Computed values

## hydroxylated monoclinic ZrO2(-111), with 4.5 bridging OH per nm², carrying the product of O-H* + MoO2Cl2 → O-MoO2Cl* + HCl, reaction MoO2Cl* + H2 → MoHO2* + HCl, 1.33 nm² surface unit cell
ωB97M-V//r2SCAN+rVV10 results
remark: not checked against measurements; the precursor's own reaction is doubtful
activation barrier (from the adsorbed state): 1.85 eV
transition-state energy (relative to the separated reactants): 1.64 eV
reaction energy (from the separated reactants to the adsorbed products): 1.26 eV
reaction energy (from the separated reactants to the separated products): 1.39 eV
desorption energy of the gaseous product: 0.12 eV

## (2×1) Si(100) with H on every dimer atom, one each, etch step (*Si)2(*SiH)SiH + HF(g) + H2O(g) → (*Si)2(*SiH)SiF + H2(g) + H2O(g) (HF replacing H, with H2O as the proton's relay), surface unit cell of 1.18 nm²
rev-vdW-DF2//r2SCAN+rVV10 results
remark: r2SCAN+rVV10 missed its lab check on barriers
activation barrier (from the adsorbed state): 1.03 eV
transition-state energy (relative to the separated reactants): 0.37 eV
reverse barrier (from the adsorbed products): 1.72 eV
overall barrier (largest rise from any state to a later one, desorption included): 1.03 eV